{"compound": "CaCd₂As₂(112̄0) surface", "space_group": "P3̄m1", "system": "8.9 Å thick film", "method": "BLYP", "remark": "doubtful: it includes the strain energy of another functional's geometry", "surface formation energy [J/m^2]": 0.42}
{"compound": "PbCdTe2", "space_group": "R-3m", "method": "MACE-MPA-0 (machine-learned potential)", "V/N [Å3/atom]": 31.9}
{"compound": "arsenopyrite (FeAsS)", "system": "(001) facet, 5.3 Å thick film", "method": "LAK", "remark": "doubtful: it includes the strain energy of another functional's geometry", "surface formation energy [J/m^2]": 0.87}
{"compound": "KFe₂As₂(101) surface", "space_group": "I4/mmm", "system": "7.2 Å thick film", "method": "DFT (r2SCAN)", "near-Fermi-level density of states (DOS, window half-width ≈ 0.2 eV) [states/eV per atom]": 0.647, "electron spin polarization in an energy window around EF [%]": 13.27, "largest on-site spin moment [μ_B]": 2.590}
{"compound": "In₄N₃Sb", "space_group": "Pmm2", "method": "DFT-PBE", "formation energy [eV per atom]": 0.24}
{"compound": "wurtzite AlP", "space_group": "P63mc", "system": "(10-10) surface, 10.0 Å film", "method": "r2SCAN+D4", "valence band maximum below the vacuum level [eV]": 5.92}
{"compound": "InAs", "system": "thin film exposing the (110) face, ~9 Å thick, outermost As replaced by Sb", "method": "DFT (LDA)", "valence band maximum below the vacuum level [eV]": 4.68}
{"compound": "WMoS₄", "space_group": "Cm", "system": "2D sheet, 1 monolayer", "method": "HSE06@PBE", "valence band maximum below the vacuum level [eV]": 5.99}